Simulation summary

calcium scandium oxide (CaSc2O4) (No. 11) was studied in hybrid DFT (HSE06), where its calculated smallest direct gap equals 5.672 eV. Within mBEEF, BeZnSTe (No. 160) ([0001] axis strained uniaxially by +1.6%) is found to have a calculated smallest direct gap of 1.423 eV. Cs3AgMoWO8 (No. 156) (in the unit cell of Cs3NaMoWO8) was studied in DD-RSH-CAM, where its calculated smallest direct gap equals 7.964 eV. potassium rubidium beryllium arsenide (K3RbBeAs2) (No. 160) (in the unit cell of K3RbBeP2) was studied in r2SCAN0, where its calculated smallest direct gap equals 2.667 eV. Within B1WC, InAl2P2As (No. 119) is found to have a calculated smallest direct gap of 2.587 eV. LuAsO4 (P2/c) (on the lattice of LuVO4) was studied in DFT (PBEsol), where its calculated smallest direct gap equals 2.696 eV. Cd2HgS2Te (No. 44) was studied in B1WC, where its calculated smallest direct gap equals 0.868 eV. Rb2Ag2SeTe (No. 187) ((10-10)-plane biaxial strain: -3%) was studied in hybrid DFT (HSE06), where its calculated smallest direct gap equals 0.624 eV, its energy relative to the unstrained cell equals 9.186 meV/atom and its mean in-plane stress, positive in tension equals -1.567 GPa.